First-principles data

HSE06 hybrid DFT predicts that a defect pair of a Ca-on-Zr substitution and a F-on-O substitution in monoclinic zirconia (charge 0, spin 1/2, on the O site with 3 Zr at a mean 2.09 Å, about C1 symmetry, nucleus: Ca with 1 F at 2.23 Å and 6 O at 2.26 to 2.40 Å, part of the defect, 2.36 Å from the atom with the most spin) (remark: this charge is never the stable one; the sign means little, as η is near 1) has a quadrupole coupling eQVzz/h of ⁴³Ca of 3.15 MHz and a field-gradient asymmetry η of 0.91.
DD-PBE0 on HSE06 geometries predicts that a defect pair of a Ca-on-Al substitution and Cu in an interstitial position in corundum (alumina) (charge +2, spin 1, about C1 symmetry, nucleus: Ca with 6 O at 2.05 to 2.33 Å, part of the defect, 3.88 Å from the atom with the most spin) has a quadrupole coupling eQVzz/h of ⁴³Ca of -4.48 MHz and a net spin on the atom (in its Voronoi cell) of 0.002 electrons.
PBEsol on HSE06 geometries predicts that Ca on Al's site next to Mg on Al's site in wurtzite AlN [P63mc] (charge 0, spin 1, about Cs symmetry, nucleus: Ca with 4 N at 2.18 to 2.25 Å, part of the defect, 2.22 Å from the atom with the most spin) (remark: the ground state is unsure) has a quadrupole coupling eQVzz/h of ⁴³Ca of 3.29 MHz and a net spin on the atom (in its Voronoi cell) of 0.090 electrons.